Formula & Symmetry & Method & Lowest Γ-point phonon frequency excluding acoustic modes (imaginary reported as negative) [cm⁻¹] \\
\hline
Ge1 O8 Pb2 Si1 & Cmm2, No. 35 & MACE-MPA-0 (machine-learned potential) & 78.25 \\
Ti2NbTa2C5 & Imm2 & PET-OMAD-S (machine-learned potential) & 110.5 \\